Tris(acetylacetonato)ruthenium adsorbed on a full inhibitor layer of acetic acid (bound by AcOH + OH* → C2H3O2* + H2O; 3.4 per nm²) on amorphous SiO2 surface bearing 4.1 OH groups per nm² (1.45 nm² cell) was studied in rev-vdW-DF2//r2SCAN+rVV10 (remark: not checked against measurements; crowded by its periodic images; one patch of a glass that a learned potential made; the slab has a lower form), where its non-dissociative adsorption energy (negative if bound) equals -1.08 eV.